{"formula": "L12 TiPd3", "sg": "Pm-3m", "case": "under biaxial strain of -1.5% in the (111) plane", "xc": "r2SCAN", "average electron speed at the Fermi level [10⁵ m/s]": 2.330, "ΔE vs. the undeformed cell [meV atom⁻¹]": 8.662, "mean in-plane stress σ_∥ (positive = tensile) [GPa]": -6.533}
{"formula": "Be3Hg2ZnS6", "sg": "P3m1", "xc": "HISS+SOC", "calculated E_g [eV]": 1.8}
{"formula": "InYSn2", "sg": "P4/mmm", "xc": "vdW-DF", "DOS within ~0.2 eV of E_F [states/eV per atom]": 0.475}
{"formula": "Zn2N", "sg": "Pnnm", "xc": "PBEsol", "ΔE_f [eV/atom]": 0.3}
{"formula": "TaTiN", "sg": "P4/nmm", "xc": "HSE06", "calculated E_g [eV]": 0.0}
{"formula": "In7PAs5Sb", "sg": "R3m", "xc": "PBEsol", "remark": "doubtful; metallic, and in good metals electrons carry most of the heat; the lattice part leaves out scattering by electrons, so may be too high", "lattice thermal conductivity κ_L along c at room temperature [W m-1 K-1]": 8.375}
{"formula": "Zn3HfTi2N6", "sg": "C2/m", "xc": "HSE06", "ΔE_f [eV/atom]": -0.9}
{"formula": "ScPt2Pb", "sg": "Fm-3m", "xc": "r2SCAN", "V/N [Å3/atom]": 19}
{"formula": "In4N3As", "sg": "Pmm2", "xc": "PET-OMat-S (machine-learned potential)", "ΔE_f [eV/atom]": 0.1}
{"formula": "RbLaSe2", "sg": "R-3m", "xc": "PET-OMAD-S (machine-learned potential)", "bulk modulus B [GPa]": 34}
{"formula": "Ba2Bi2O2S3", "sg": "C2/m", "case": "under biaxial strain of -1.5% in the (100) plane", "xc": "PBEsol", "ΔE vs. the undeformed cell [meV atom⁻¹]": 2.636, "mean in-plane stress σ_∥ (positive = tensile) [GPa]": -1.200}
{"formula": "ordered Li3Sb0.5As0.5", "sg": "P-6m2", "case": "(1+1) SL", "xc": "BEEF-vdW", "V/N [Å3/atom]": 18}
{"formula": "Rb3NbSeTe3", "sg": "R3m", "xc": "PBEsol+DMFT", "calculated E_g [eV]": 1.4}
{"formula": "LuCuOS", "sg": "Cmme", "xc": "HSE06", "remark": "without LO-TO splitting", "highest Γ-point phonon frequency [cm-1]": 567}
{"formula": "TiMo5Si4", "sg": "P4/mmm", "xc": "LDA", "remark": "doubtful: it includes the strain energy of another functional's geometry", "ΔE_f [eV/atom]": -0.2}
{"formula": "Be3HgS3Se", "sg": "P3m1", "xc": "MGGAC", "calculated E_g [eV]": 2.0}